[r2SCAN] amorphous InGaZnO₄ with a low mass density of 5.53 g cm⁻³, Zn atom (bonded to 5 O; 2.40 Å from the defect) at interstitial H (charge +1; as a hydroxyl; nearest metals Zn at 2.4 Å, Ga at 2.6 Å, Ga at 2.6 Å, In at 3.1 Å and Zn at 3.2 Å) (remark: not checked against measurements; a learned potential made the glass; without the cell's charged background, about 0.2 eV higher per unit of positive charge; with the core hole its sign may differ): initial-state Zn 1s binding-energy shift (relative to its element's mean in the defect-free film) = 0.14 eV, initial-state Zn 1s binding-energy shift (relative to the same atom without the defect) = 0.45 eV
[r2SCAN] amorphous oxide with a metal composition of In:Ga:Zn = 3:1:2, Zn atom (bonded to 4 O; 3.96 Å from the defect) at an O vacancy (charge 0; the missing O was bonded to 2 In, 1 Ga and 1 Zn; nearest metals Ga at 1.5 Å, In at 1.9 Å, Zn at 2.0 Å, In at 2.6 Å and Ga at 3.0 Å) (remark: not checked against measurements; a learned potential made the glass; with the core hole its sign may differ): initial-state Zn 1s binding-energy shift (relative to its element's mean in the defect-free film) = -0.14 eV, initial-state Zn 1s binding-energy shift (relative to the same atom without the defect) = 0.04 eV
[r2SCAN] amorphous gallium-zinc oxide (1:2 Ga:Zn), Zn atom (bonded to 4 O; 3.72 Å from the defect) at an O vacancy (charge 0; the missing O was bonded to 4 Zn; nearest metals Zn at 1.5 Å, Zn at 1.5 Å, Zn at 1.8 Å, Ga at 2.9 Å and Zn at 3.0 Å) (remark: not checked against measurements; a learned potential made the glass; with the core hole its sign may differ): initial-state Zn 1s binding-energy shift (relative to its element's mean in the defect-free film) = -0.05 eV, initial-state Zn 1s binding-energy shift (relative to the same atom without the defect) = 0.19 eV
[r2SCAN] amorphous oxide with a metal composition of In:Ga:Zn = 5:1:6, Zn atom (bonded to 4 O; 2.14 Å from the defect) at an O vacancy (charge 0; the missing O was bonded to 1 In, 1 Ga and 2 Zn; nearest metals Ga at 1.5 Å, In at 2.0 Å, Zn at 2.1 Å, Zn at 2.8 Å and Zn at 2.9 Å) (remark: not checked against measurements; a learned potential made the glass; with the core hole its sign may differ): initial-state Zn 1s binding-energy shift (relative to its element's mean in the defect-free film) = 0.61 eV, initial-state Zn 1s binding-energy shift (relative to the same atom without the defect) = 0.28 eV
[r2SCAN] amorphous oxide with a metal composition of In:Ga:Zn = 2:1:2, Zn atom (bonded to 4 O; 3.66 Å from the defect) at an O vacancy (charge 0; the missing O was bonded to 2 In and 2 Zn; nearest metals Zn at 1.6 Å, Zn at 1.7 Å, In at 1.9 Å, In at 2.6 Å and Ga at 3.4 Å) (remark: not checked against measurements; a learned potential made the glass; with the core hole its sign may differ): initial-state Zn 1s binding-energy shift (relative to its element's mean in the defect-free film) = 0.29 eV, initial-state Zn 1s binding-energy shift (relative to the same atom without the defect) = -0.05 eV
[r2SCAN] amorphous oxide with a metal composition of In:Ga:Zn = 2:2:1, Zn atom (neighbours O at 1.92, 1.93 and 2.05 Å; H at 1.64 Å; nearest metal In at 3.03 Å; 1.64 Å from the defect) at interstitial H (charge -1; as H on metal; nearest metals Zn at 1.6 Å, In at 1.9 Å, In at 3.0 Å, Zn at 3.3 Å and Zn at 3.3 Å) (remark: not checked against measurements; a learned potential made the glass; usually not the lowest form at this charge; includes a lasting rearrangement of the glass; without the cell's charged background, about 0.2 eV higher per unit of positive charge; with the core hole its sign may differ): initial-state Zn 1s binding-energy shift (relative to its element's mean in the defect-free film) = 0.23 eV, initial-state Zn 1s binding-energy shift (relative to the same atom without the defect) = 0.61 eV
[r2SCAN] amorphous oxide with a metal composition of In:Ga:Zn = 5:1:3, Zn atom (bonded to 4 O; 3.95 Å from the defect) at interstitial H (charge -1; as H on metal; nearest metals In at 1.8 Å, Zn at 1.9 Å, In at 2.3 Å, Ga at 2.5 Å and Zn at 3.4 Å) (remark: not checked against measurements; a learned potential made the glass; usually not the lowest form at this charge; without the cell's charged background, about 0.2 eV higher per unit of positive charge; with the core hole its sign may differ): initial-state Zn 1s binding-energy shift (relative to its element's mean in the defect-free film) = 0.10 eV, initial-state Zn 1s binding-energy shift (relative to the same atom without the defect) = -0.09 eV
[r2SCAN] amorphous gallium-zinc oxide (1:1 Ga:Zn), Zn atom (bonded to 4 O; 3.55 Å from the defect) at an O vacancy holding two H (charge 0; as two H on metals; the missing O was bonded to 2 Ga and 1 Zn; nearest metals Ga at 1.8 Å, Zn at 1.9 Å, Ga at 2.2 Å, Zn at 3.2 Å and Ga at 3.2 Å) (remark: not checked against measurements; a learned potential made the glass; with the core hole its sign may differ): initial-state Zn 1s binding-energy shift (relative to its element's mean in the defect-free film) = -0.35 eV, initial-state Zn 1s binding-energy shift (relative to the same atom without the defect) = -0.01 eV
[r2SCAN] amorphous gallium-zinc oxide (2:1 Ga:Zn), Zn atom (bonded to 4 O; to 3 O without the defect; 3.26 Å from the defect) at an O vacancy (charge 0; the missing O was bonded to 1 Ga and 2 Zn; nearest metals Zn at 1.3 Å, Ga at 1.8 Å, Zn at 2.8 Å, Ga at 3.0 Å and Zn at 3.1 Å) (remark: not checked against measurements; a learned potential made the glass; includes a lasting rearrangement of the glass; with the core hole its sign may differ): initial-state Zn 1s binding-energy shift (relative to its element's mean in the defect-free film) = -0.36 eV, initial-state Zn 1s binding-energy shift (relative to the same atom without the defect) = -0.92 eV
[r2SCAN] amorphous In-Ga-Zn oxide (In:Ga:Zn = 1:1:2), Zn atom (neighbours O at 1.94, 1.97 and 2.09 Å; H at 1.67 Å; nearest metal Zn at 2.63 Å; 1.67 Å from the defect) at an O vacancy holding one H (charge +1; as H on metal; the missing O was bonded to 1 In and 2 Zn; nearest metals Zn at 1.8 Å, Zn at 1.9 Å, In at 2.8 Å, Zn at 2.8 Å and Zn at 3.3 Å) (remark: not checked against measurements; a learned potential made the glass; without the cell's charged background, about 0.2 eV higher per unit of positive charge; with the core hole its sign may differ): initial-state Zn 1s binding-energy shift (relative to its element's mean in the defect-free film) = 0.62 eV, initial-state Zn 1s binding-energy shift (relative to the same atom without the defect) = 0.70 eV
[r2SCAN] amorphous oxide with a metal composition of In:Ga:Zn = 1:3:2, Zn atom (bonded to 4 O; to 5 O without the defect; 2.31 Å from the defect) at an O vacancy holding two H (charge +2; as one H on metal and a hydroxyl; the missing O was bonded to 1 In, 1 Ga and 2 Zn; nearest metals Ga at 1.7 Å, Zn at 2.1 Å, Zn at 2.3 Å, In at 2.8 Å and Ga at 3.5 Å) (remark: not checked against measurements; a learned potential made the glass; without the cell's charged background, about 0.2 eV higher per unit of positive charge; with the core hole its sign may differ): initial-state Zn 1s binding-energy shift (relative to its element's mean in the defect-free film) = 0.50 eV, initial-state Zn 1s binding-energy shift (relative to the same atom without the defect) = 0.59 eV
[r2SCAN] amorphous indium-zinc oxide (1:1 In:Zn), Zn atom (bonded to 4 O; 2.77 Å from the defect) at an O vacancy holding two H (charge 0; as two H on metals; the missing O was bonded to 3 In and 1 Zn; nearest metals Zn at 1.9 Å, In at 2.1 Å, In at 2.2 Å, In at 2.7 Å and Zn at 3.2 Å) (remark: not checked against measurements; a learned potential made the glass; with the core hole its sign may differ): initial-state Zn 1s binding-energy shift (relative to its element's mean in the defect-free film) = -0.04 eV, initial-state Zn 1s binding-energy shift (relative to the same atom without the defect) = 0.10 eV
[r2SCAN] amorphous oxide with a metal composition of In:Ga:Zn = 1:3:6, Zn atom (bonded to 3 O and 1 H; to 4 O without the defect; 1.84 Å from the defect) (the higher in shift of 2 such) at an O vacancy holding one H (charge +1; as H on metal; the missing O was bonded to 1 Ga and 3 Zn; nearest metals Zn at 1.7 Å, Zn at 1.9 Å, Zn at 2.2 Å, Ga at 2.9 Å and Zn at 2.9 Å) (remark: not checked against measurements; a learned potential made the glass; without the cell's charged background, about 0.2 eV higher per unit of positive charge; with the core hole its sign may differ): initial-state Zn 1s binding-energy shift (relative to its element's mean in the defect-free film) = 0.68 eV, initial-state Zn 1s binding-energy shift (relative to the same atom without the defect) = 0.55 eV
[r2SCAN] amorphous In-Zn oxide (In:Zn = 1:3), Zn atom (bonded to 4 O; 3.98 Å from the defect) at an O vacancy holding two H (charge +2; as one H on metal and a hydroxyl; the missing O was bonded to 1 In and 3 Zn; nearest metals Zn at 1.9 Å, Zn at 1.9 Å, In at 2.4 Å, Zn at 2.5 Å and Zn at 3.0 Å) (remark: not checked against measurements; a learned potential made the glass; without the cell's charged background, about 0.2 eV higher per unit of positive charge; with the core hole its sign may differ): initial-state Zn 1s binding-energy shift (relative to its element's mean in the defect-free film) = -0.06 eV, initial-state Zn 1s binding-energy shift (relative to the same atom without the defect) = 0.01 eV
[r2SCAN] amorphous Ga-Zn oxide (Ga:Zn = 1:5), Zn atom (bonded to 4 O; 3.52 Å from the defect) at an O vacancy (charge 0; the missing O was bonded to 4 Zn; nearest metals Zn at 1.5 Å, Zn at 1.7 Å, Zn at 2.0 Å, Zn at 2.1 Å and Zn at 2.8 Å) (remark: not checked against measurements; a learned potential made the glass; with the core hole its sign may differ): initial-state Zn 1s binding-energy shift (relative to its element's mean in the defect-free film) = -0.07 eV, initial-state Zn 1s binding-energy shift (relative to the same atom without the defect) = 0.01 eV
[r2SCAN] amorphous oxide with a metal composition of In:Ga:Zn = 4:2:3, Zn atom (bonded to 4 O and 1 H; to 4 O without the defect; 2.17 Å from the defect) at an O vacancy holding two H (charge 0; as two H on metals; the missing O was bonded to 3 In; nearest metals In at 1.9 Å, In at 2.2 Å, In at 2.3 Å, Zn at 2.9 Å and Zn at 3.2 Å) (remark: not checked against measurements; a learned potential made the glass; with the core hole its sign may differ): initial-state Zn 1s binding-energy shift (relative to its element's mean in the defect-free film) = 0.15 eV, initial-state Zn 1s binding-energy shift (relative to the same atom without the defect) = -0.12 eV